Compound  Space group  System  Method  Remark  Result  experiment
Cu₂FePbSe₄  I4̄2m  -  r2SCAN  -  net magnetization 0.00 μB/atom  -
In₄Li₃Y  Fmm2  -  r2SCAN  -  B0 42 GPa  -
MgSeTeZn  P3m1  temperature: 900, bands: hse06, carriers: electrons, doping: 19  AMSET without the carriers' screening of phonons (r²SCAN's bands fitted to HSE06's, with spin-orbit coupling)  -  AMSET electron drift mobility at T = 900 K 62 cm² V⁻¹ s⁻¹; AMSET electron mobility along the second-best axis at 900 K 57 cm² V⁻¹ s⁻¹; polar optical phonon (POP) fraction of intrinsic electron scattering at 900 K 95 %; polar optical phonon scattering rate of electrons in the pure crystal at 900 K 134.3 per ps; electron drift mobility μ computed using AMSET at a carrier density of 10¹⁹ cm⁻³ and 900 K 51 cm² V⁻¹ s⁻¹; electrical conductivity at an electron concentration of 10¹⁹ cm⁻³ and 900 K (AMSET) 82 S/cm  -
CsNO₃  Pmmn  -  r2SCAN  -  net magnetization 0.00 μB/atom  -
Cr₂K₂MnSe₆  C2/m  -  r2SCAN  -  atomic volume 25.0 A^3/atom  -
BrF₄K  I4/mcm  (112) surface plane  r²SCAN+rVV10  -  surface energy per unit area 0.27 J/m²  -
BiSc3Te2  Immm  -  Meep, on r²SCAN+rVV10  -  wire grid polarizer contrast ratio at 193 nm 24.7 dB; wire-grid polarizer transmittance at 193 nm 28 %  -
wurtzite ZnTe  P63mc  -  HSE06, on the structure from r²SCAN+rVV10, of the electrons alone, at long wavelengths  -  HSE06 refractive index 2.682; HSE06-calculated refractive-index anisotropy Δn 0.030  ZnTe (F-43m): refractive index = 2.98 (at 632 nm)
BaCuLaS₃  Pnma  -  r2SCAN  -  B0 65 GPa  -
BrF₅  Cmc2₁  (110) surface plane  r²SCAN+rVV10  perhaps lowered by a distortion  surface energy per unit area 0.12 J/m²  -
Cu₂S₃SiTeZn  Cm  -  HSE06  -  computed E_gap 1.86 eV  -
zinc-blende BeTe  -  temperature: 300  r2SCAN  -  maximum directional lattice thermal conductivity at 300 K from the Boltzmann transport equation with r2SCAN 77.62 W/(m K); mean κ_lat at 300 K with no phonon–isotope scattering (r2SCAN phonon BTE) 153.70 W/(m K); proportion of the scattering of heat-conducting phonons due to four-phonon processes at 300 K with the r²SCAN meta-GGA 10 %; cutoff MFP giving half of the total lattice thermal conductivity at 300 K by the BTE with the r2SCAN meta-GGA 162.7 nm; κ_lat along the a axis at 300 K from the phonon Boltzmann equation in r2SCAN 77.62 W/(m K); r2SCAN lattice thermal conductivity κL in the b direction at 300 K from the phonon Boltzmann equation 77.62 W/(m K)  -
La3RuIn  P63/mmc  -  r2SCAN  -  heat of formation -0.50 eV/atom  -
Ca₃O₈V₂  C2/m  -  r2SCAN  -  atomic volume 12.9 A^3/atom  -
TiW₇  R3̄m  -  optB86b-vdW  -  net magnetization 0.00 μB/atom  -
BiLa₃O₇  Cmcm  -  DD-RSH-CAM with spin-orbit coupling  -  computed Eg^dir − Eg (DD-RSH-CAM) 0.22 eV  -
NbPd₂Te₃  P2₁/m  -  r²SCAN+rVV10, from the Fermi surface  -  mean free-carrier plasma frequency ωpl 2.26 eV  -
La4AuTe3  Pm-3m  -  r2SCAN  with spin-orbit coupling  energy relative to competing phases 51 meV atom⁻¹  -
rock-salt MnO  -  -  HSE06  -  computed smallest valence-to-conduction band separation at the same k-point 3.70 eV  -
Ca₂O₈P₂Sr  R3̄m  -  HSE06  -  electronic contribution to the dielectric constant 2.91; minimum optical phonon frequency at q = 0 -115 cm⁻¹; highest zone-centre vibrational frequency including the LO shift 1170 cm⁻¹  -
Mg₄O₅V  C2/m  -  r²SCAN+U  -  D_calc 4.00 g/cm³; energy relative to competing phases 4 meV atom⁻¹  -
Nb₂Si  I4/mcm  (111) surface plane  r2SCAN  -  E_vac − EF 4.02 eV  -
GaI₈Nb  C2/m  temperature: 600, bands: hse06, carriers: holes, doping: 19  r²SCAN's bands fitted to HSE06's (with spin-orbit coupling)  -  input bandgap (HSE06+SOC) 1.48 eV  -
CaF₄Mg  C2/c  (021) surface plane  r2SCAN  -  ionization potential (IP) 8.45 eV  -